| formula | case | theory | remark | result |
|---|---|---|---|---|
| the gas-phase ligand exchange Mo(N(CH3)2)4 + Al(CH3)3 → Mo(N(CH3)2)3(CH3) + Al(N(CH3)2)(CH3)2 | - | r2SCAN-D4//ωB97X-D3(BJ) | not checked against measurements; the saddle lies below the separated products | enthalpic barrier at 298 K from infinitely separated reactants along the singlet reaction path 2.1 kJ/mol |
| Sr adatom on a free-standing GaSe monolayer containing a single top-layer Se vacancy | adsorbed from above, 63-atom sheet supercell | r2SCAN+rVV10 | - | top filled electronic level, measured from the vacuum level on the side where the atom sits -4.33 eV; LUMO level, with the atom-side vacuum level as zero -2.87 eV |
| diamond (carbon) | vanadium hopping between interstitial positions, path: the lowest for long-range travel, charge +1 | HSE06 | the same calculation in r2SCAN missed its lab check | lowest principal component of the activation elastic dipole tensor, transition state minus the orientation average of the ground state (positive if the crystal expands) -44.4 eV; intermediate principal value of the saddle-point elastic dipole tensor relative to the orientation-averaged ground state (positive = expansive) 24.9 eV; largest principal value of the saddle-point elastic dipole tensor relative to the orientationally averaged ground-state dipole tensor (positive for lattice expansion) 24.9 eV |
| a bilayer of GaSe-type GaInTe2 (Te-Ga-In-Te from the bottom) on GaSe-type GaInTe2 (Te-In-Ga-Te from the bottom) sliding from AbbA BaaB to AbbA CbbC stacking | sites lettered from the bottom, anions in capitals | rev-vdW-DF2 | not checked against measurements | lattice parameter fixed to that of the isolated monolayer 4.205 Å |
| vacancy on the Si site near the SiO2-on-4H-SiC(1-100) interface | 4H-SiC region, 2.8 Å from interface no. 1, 4 C in the site's first coordination shell | HSE06 | one site in one model; a metastable level; the defect moves or rebonds away from this site; this method missed its lab check | defect level (0/-1) above E_V of a-SiO2 4.08 eV; (0/-1) charge transition level below the CBM of amorphous SiO2 3.39 eV |
| IrF6 + CH3CH2OH → Ir(CH3CH2O)F5 + HF (gas-phase protonolysis) | - | transition-state theory with Eckart tunneling on PBE0-D3(BJ)//ωB97X-D3(BJ) | the same calculation in ωB97M-V missed its lab check on rates; strong spin-orbit coupling is left out | log10 of the bimolecular rate constant in cm³/(molecule·s) at 100 °C (high-pressure limit) -26.5; log10 of the bimolecular rate constant in cm³/(molecule·s) at 200 °C (high-pressure limit) -23.6; log10 of the bimolecular rate constant in cm³/(molecule·s) at 300 °C (high-pressure limit) -21.6; log10 of the bimolecular rate constant in cm³/(molecule·s) at 400 °C (high-pressure limit) -20.2 |
| hydroxylated MgO(111), bridging OH density 13.1/nm² | band of the bend of OH bonded to three Mg (mixed with the bend of OH bonded to Hf and three Mg; the 4th highest in wavenumber of 4 such; 6 modes per cell) at the reacting site after the step O-H* + Hf(NMe2)4 → O-Hf(NMe2)3* + HNMe2, cell area 0.9 nm² | rev-vdW-DF2 | such values missed their lab check in r2SCAN+rVV10; the product may have lower forms; less sure, as it couples to atoms that were held | harmonic vibrational frequency (intensity-weighted average) 596 cm-1 |
| α-quartz germanium dioxide | P-on-Ge substitution paired with a missing Ge atom (PGe–VGe), charge -3, atom: P with 4 O at 1.47 to 1.60 Å, part of the defect | r2SCAN | - | ground-state Bader charge of P 3.74 e |
| amorphous In-Ga oxide (In:Ga = 3:1) | In atom (neighbours O at 2.03, 2.10, 2.10, 2.20 and 2.34 Å; nearest metal Ga at 3.19 Å; 2.36 Å from the defect) at an O vacancy (charge +2; the missing O was bonded to 2 In and 2 Ga; nearest metals Ga at 2.2 Å, Ga at 2.3 Å, In at 2.3 Å, In at 2.4 Å and Ga at 3.6 Å) | r2SCAN | such values missed their lab check, which had only other elements; a learned potential made the glass | quadrupole coupling constant C_Q of ¹¹⁵In -255 MHz; asymmetry parameter η of the electric field gradient tensor 0.66 |
| amorphous Ga-Zn oxide (Ga:Zn = 5:1) | O atom (neighbours Ga at 1.84 Å (which has 5 O), Ga at 1.85 Å (4 O), Ga at 1.94 Å (5 O), Ga at 2.30 Å (5 O)), defect-free, quenched sample 2, 1 eV broadening, energy scale calibrated to ZnO's measured peak | r2SCAN with half a core hole | not checked against measurements; a learned potential made the glass | O K-edge XAS peak cross-section (1st of 4 peaks) 1.05 Mb; oxygen K-edge photoabsorption cross section at peak 2 of 4 1.18 Mb; O K-edge absorption cross section at the 3rd of 4 peaks 0.87 Mb; O K-edge absorption cross section at the 4th of 4 peaks 0.57 Mb |
| W(110) with half a monolayer of O adsorbed at three-fold hollows in a (2×1) pattern | surface O atom (bonded to 3 W, and to Si of the adsorbate; 0.2 Å above the adsorbate-free surface's top heavy atom) beside reacted SiMe3Cl (split into C3H9Si (on O) and Cl (on W)), adsorption density 0.88 nm⁻² | r2SCAN+rVV10 | other products may be lower | shortest O-W bond distance 2.11 Å; largest bond length d(O–W) 2.26 Å; bond length between surface O and adsorbate Si 1.73 Å |
| aqueous oxidation of the Si-P bond of SiH2(OH)-PH2 (a cluster model of phosphorus-doped silicon) by H2O2 with F⁻ | 3 additional explicit waters, 1 M preassociated etchant, alternative (not the lowest) path, multistep oxidation | PBE0-D3(BJ)/SMD//B3LYP-D4 | this method missed its lab check | activation free energy at 25 °C (largest rise from the reactants or any earlier minimum) 75.5 kJ/mol |